Within PBE, hexagonal V2Ru3Sb4 [P6_3/mmc] is found to have a heat of formation of 0.06 eV per atom.
Within PBE, rhombohedral In3AlN2As2 [R3m] is found to have a heat of formation of 0.03 eV per atom.